Computed values

compound, system, method, remark, result
Heusler Ni2TiGa, structure optimized with r2SCAN, r2SCAN+SOC, the lattice has imaginary phonons at 295 K in one or more functionals, "ballistic-limit conductance per cross-sectional area, current crossing the (001) plane 0.700 ×10¹⁵ S/m²; ballistic-limit conductance per cross-sectional area, current crossing the (110) plane 0.770 ×10¹⁵ S/m²; ballistic-limit conductance per cross-sectional area, current crossing the (111) plane 0.817 ×10¹⁵ S/m²"
orthorhombic IrSi, -, PBEsol, not checked against measurements; the lattice has imaginary phonons at 295 K in one or more functionals, "ballistic-limit conductance per cross-sectional area, current crossing the (111) plane 0.573 ×10¹⁵ S/m²; orientation-averaged ballistic conductance per unit area 0.441 ×10¹⁵ S/m²"